compound	symmetry	case	theory	remark	top optical phonon [cm-1]
HfSc₃Ni₂	Fmm2, no. 42	-	GGA-PBEsol	without LO-TO splitting	222
PdSnBi₂	Cmmm, no. 65	-	DFT-LDA	without LO-TO splitting	173
KLaSn₂O₆	Imm2, no. 44	-	GGA-PBEsol	without LO-TO splitting	725
ordered In₀.₅Al₀.₅P₀.₂₅Sb₀.₇₅	R3m, no. 160	-3% biaxial strain in the (0001) plane, other dimensions held	r2SCAN meta-GGA	without LO-TO splitting	429